θ-Al2O3 in C2/m, Ga on Al's site next to Mg on Al's site, charge 0, spin 1/2, on the Al site with 4 O at a mean 1.77 Å and the Al site with 6 O at a mean 1.93 Å, about C1 symmetry, nucleus: Mg with 6 O at 1.96 to 2.13 Å, part of the defect, 2.13 Å from the atom with the most spin by HSE06 hybrid DFT (remark: HSE06, which gave the structure, may spread the hole too far) => C_Q(²⁵Mg) 8.57 MHz, quadrupolar asymmetry parameter η_Q 0.37, site spin magnetisation (Voronoi-cell integration) -0.004 electrons, N_s↑ − N_s↓ in the atom's PAW sphere -0.001 electrons, l = 1 component of the spin population in the atom's PAW sphere -0.001 electrons
polar Pca2₁ phase of Hf0.25Zr0.75O2 with 6.25 cat.% Gd and compensating vacancies on 1.56% of O sites, unstressed, disorder represented by a single Zr23Hf7Gd2O63 quasirandom cell by r2SCAN+rVV10 (remark: not checked against measurements) => mean optical dielectric constant 4.92
α-cristobalite SiO2(101) with 4.9 single silanols per nm², Ga atom (in C4H10GaO3; bonded to O and C, and to 2 O of the surface) of the adsorbed product of the step O-GaEt2* + O3 → O-GaEt(OOOEt)* (earlier: GaEt3 binds at O-H and loses Et as C2H6), coverage 0.61 per nm² by PBEsol ΔSCF on r2SCAN+rVV10 geometries (remark: not checked against measurements; the product may have lower forms) => Ga 2p3/2 chemical shift relative to Ga bonded to 3 C in gaseous triethylgallium 0.50 eV
amorphous oxide of In and Zn in the atomic ratio 2:1, O atom (bonded to 4 In; 2.57 Å from the defect) at an O vacancy holding two H (charge 0; as two H on metals; the missing O was bonded to 4 In; nearest metals In at 1.9 Å, In at 2.1 Å, In at 2.4 Å, In at 2.6 Å and In at 3.4 Å) by r2SCAN meta-GGA (remark: not checked against measurements; a learned potential made the glass; with the core hole its sign may differ) => initial-state contribution to the O 1s binding energy shift from the average over O atoms in the defect-free film -0.20 eV, initial-state O 1s core-level binding energy shift relative to the same atom in the defect-free structure 0.28 eV
wurtzite AlN in P63mc, K on Al's site, charge -1, spin 1/2, about Cs symmetry, nucleus: Al with 4 N at 1.87 to 1.91 Å, 1.91 Å from the atom with the most spin by HSE06 hybrid DFT (remark: the isotropic part lacks core polarization) => isotropic component of the aluminum-27 hyperfine interaction -21.9 MHz, ²⁷Al dipolar hyperfine coupling b (A_∥ = a_iso + 2b) 0.81 MHz
O-deficient monoclinic ZrO2 (P21/c) with 1.56% of O sites vacant and uncompensated, epitaxially matched to polar-phase (001) at 0% in-plane biaxial strain, oriented to minimize its own energy, Zr32O63 cell by HSE06 on r2SCAN+rVV10 geometries (remark: not checked against measurements) => highest occupied state relative to that of the polar Pca2_1 film (anion alignment) -0.06 eV, conduction band edge relative to that of the polar Pca21 film, with levels aligned at the anions -0.20 eV
the reaction Ir(EtCp)(chd)* → Ir(cyclo[CH2CHCHCHCHCH])(EtCp)* + H* on Ir(111) precovered with 5.6 CO per nm², 1.61 nm² cell, chd: 1,3-cyclohexadiene by rev-vdW-DF2 => breaking C-H bond distance at the TS 1.52 Å, imaginary frequency of the transition state (magnitude, rigid slab) 546 cm^-1, transition-state net Bader charge of the adsorbate 0.68 e, E_ZPE(TS) − E_ZPE(IS) -0.14 eV
fourth transition state in the aqueous cleavage of the Si-N bond of Si(NH2)2(OH)-NHSiH3 (a cluster model of silicon nitride) by acid hydrolysis with H3O⁺, 4 further explicit waters, etchant at 1 mol/L, associative path; at this point: Si-O forms by ωB97M-V/SMD//B3LYP-D4 => Wiberg index of the scissile Si–N bond to the leaving group 0.69, q_IAO(central Si) 1.79 e, IAO-derived partial atomic charge on the N being displaced -1.17 e, Si-O Wiberg bond order (forming bond) 0.11
BAs in F-43m, (110) biaxial tension, equal in-plane strains, zero out-of-plane normal stress by r2SCAN meta-GGA (remark: on a k-mesh that may miss the band edges) => calculated band-gap energy under 0% equibiaxial strain 1.37 eV, calculated band-gap energy under 0.8% equibiaxial strain 1.31 eV, calculated band-gap energy under 2% equibiaxial strain 1.22 eV, calculated band-gap energy under 4% equibiaxial strain 1.12 eV, calculated band-gap energy under 6% equibiaxial strain 1.04 eV, calculated band-gap energy under 8% equibiaxial strain 1.00 eV
clean Cu2O(111) slab, O atom (in C5HF6O2; bonded to C, and to Cu of the surface; one of 2 alike) of reacted hexafluoroacetylacetone (enol) (split into C5HF6O2 (on Cu) and H (on O)), adsorbed at an areal density of 0.81/nm² by PBEsol ΔSCF on r2SCAN+rVV10 geometries (remark: its lab check passed, but had no case like this; another termination may be more stable; the surface is metastable, as it has a lower form; includes a rearrangement of the slab; other products may be lower; less sure, as electrons probably drifted into a level that the hole pulls down) => binding energy E_b of the oxygen 1s level with respect to the vacuum level of the surface without adsorbates (calibrated to one measured line) 537.38 eV, ΔE_B(O 1s) relative to the substrate line 1.37 eV
zinc at the Σ9 (114)[1-10] symmetric tilt grain boundary in fcc rhodium, solute at the most compressed Rh site of the GB, 1 atom per 1.23 nm² by r2SCAN meta-GGA (remark: this method missed its lab check) => energy of the segregated solute minus that of the solute on a substitutional site in bulk Rh -0.09 eV
hexagonal GaN, Va_Ga–S_N pair, defect charge +1, point group C3v by r2SCAN meta-GGA (remark: the ground state's spin is unsure) => average distance between the defect S atom and 3 neighboring Ga atoms 2.293 Å, total magnetic moment (spin contribution) 3 μB